GGA-PBEsol run on Al2PBi in P3m1, #156, biaxial ε_∥ = +0.8%, (11-20) plane finished: energy relative to the unstrained cell = 1.200 meV/atom, mean in-plane stress, positive in tension = 0.906 GPa
GGA-PBE run on ScPb2TaO6 in Pmm2, #25, under uniaxial strain of +2% in the [001] direction, other dimensions fixed finished: energy relative to the unstrained cell = 0.913 meV/atom, uniaxial stress, positive in tension = 1.321 GPa
MEAM (force field) run on TiN (titanium(III) nitride), under uniaxial strain of +1% in the [110] direction, other dimensions fixed finished: energy relative to the unstrained cell = 1.706 meV/atom, uniaxial stress, positive in tension = 5.657 GPa
DFT-LDA run on zinc-blende GaN in F-43m, +1.5% biaxial strain in the (001) plane, other dimensions held (remark: doubtful: it includes the strain energy of another functional's geometry) finished: energy relative to the unstrained cell = 29.17 meV/atom
DFT-LDA run on ordered Ge1.5Si1.5N4 in R3, #146, biaxial ε_∥ = -0.8%, (0001) plane finished: energy relative to the unstrained cell = 2.532 meV/atom, mean in-plane stress, positive in tension = -4.355 GPa
MACE-MPA-0 (machine-learned potential) run on orthorhombic barium metatitanate, biaxially strained by -4.5% in the (010) plane, cell otherwise fixed finished: energy relative to the unstrained cell = 63.86 meV/atom, mean in-plane stress, positive in tension = -19.44 GPa
SevenNet-l3i5 (machine-learned potential) run on GeBiSbTe4, 2D sheet, ε_biax = +4.8% in plane finished: energy relative to the unstrained cell = 24.06 meV/atom, mean in-plane stress, positive in tension = 3.163 N/m
PBE+D3(BJ) run on In6Te3Se2S in Cm, +2.25% shear strain between [010] and [001] finished: energy relative to the unstrained cell = 0.435 meV/atom, shear stress = 0.197 GPa
GGA-PBEsol run on wurtzite GaAs in P63mc, +2.4% uniaxial strain along [0001] finished: energy relative to the unstrained cell = 5.485 meV/atom, uniaxial stress, positive in tension = 3.318 GPa
GFN1-xTB (tight binding) run on Ga6NP5 in C222, #21, biaxially strained by +2.4% in the (001) plane, cell otherwise fixed finished: energy relative to the unstrained cell = 11.30 meV/atom, mean in-plane stress, positive in tension = 3.434 GPa
rev-vdW-DF2 run on Mo2Sn3S10 in C2/m, -1.2% uniaxial strain along [010] finished: energy relative to the unstrained cell = 1.104 meV/atom, uniaxial stress, positive in tension = -1.470 GPa
PET-OMat-S+D3(BJ) (machine-learned potential) run on orthorhombic MgGeN2 in Pna21, -3% biaxial strain in the (001) plane finished: energy relative to the unstrained cell = 23.87 meV/atom, mean in-plane stress, positive in tension = -11.42 GPa
MACE-MPA-0+D3(BJ) (machine-learned potential) run on ordered In0.125Ga0.625Al0.25N in I-4m2, #119, biaxially strained by +1% in the (001) plane, cell otherwise fixed finished: energy relative to the unstrained cell = 2.585 meV/atom, mean in-plane stress, positive in tension = 3.568 GPa
EAM (force field) run on Fe2CoNi in Pmmm, #47, biaxial ε_∥ = +3%, (100) plane finished: energy relative to the unstrained cell = 16.79 meV/atom, mean in-plane stress, positive in tension = 7.535 GPa
PET-MAD-S 1.6+D3(BJ) (machine-learned potential) run on ordered InSe0.75S0.25 in P3m1, #156, biaxial ε_∥ = +1.5%, (0001) plane finished: energy relative to the unstrained cell = 3.420 meV/atom, mean in-plane stress, positive in tension = 1.232 GPa
GGA-PBE run on Cs3TiF7 in P4/mbm, #127, biaxial ε_∥ = -1.2%, (001) plane finished: energy relative to the unstrained cell = 0.519 meV/atom, mean in-plane stress, positive in tension = -0.314 GPa
GGA-PBEsol run on elemental bismuth-IV, biaxial ε_∥ = -0.75%, (100) plane (remark: doubtful) finished: energy relative to the unstrained cell = 1.114 meV/atom
DFT-LDA run on GaAlP2 in R3m, -3.6% biaxial strain in the (0001) plane, other dimensions held finished: energy relative to the unstrained cell = 38.91 meV/atom, mean in-plane stress, positive in tension = -9.393 GPa
r²SCAN run on wurtzite ZnTe in P63mc, +1.5% biaxial strain in the (0001) plane finished: energy relative to the unstrained cell = 4.130 meV/atom, mean in-plane stress, positive in tension = 1.550 GPa
PET-MAD-S 1.6 (machine-learned potential) run on ordered Ta0.2Nb0.8N in Amm2, #38, biaxially strained by +1.6% in the (001) plane, cell otherwise fixed finished: energy relative to the unstrained cell = 12.16 meV/atom, mean in-plane stress, positive in tension = 10.96 GPa
DFT-LDA run on YBi2O4Cl in P4/mmm, #123, biaxially strained by +2.25% in the (110) plane, cell otherwise fixed finished: energy relative to the unstrained cell = 9.999 meV/atom, mean in-plane stress, positive in tension = 4.197 GPa
PET-OMat-S+D3(BJ) (machine-learned potential) run on GaIn2BP4 in Pm, +1.5% shear strain between [010] and [001] finished: energy relative to the unstrained cell = 0.429 meV/atom, shear stress = 0.463 GPa
PET-MAD-S 1.6 (machine-learned potential) run on In3GaAsSb3 in Pmm2, +5.4% shear strain between [100] and [010] finished: energy relative to the unstrained cell = 4.502 meV/atom, shear stress = 0.843 GPa
GGA-PBEsol run on Ba2SnTiO6 in Fm-3m, #225, ε_[110] = -3%, uniaxial finished: energy relative to the unstrained cell = 10.57 meV/atom, uniaxial stress, positive in tension = -8.364 GPa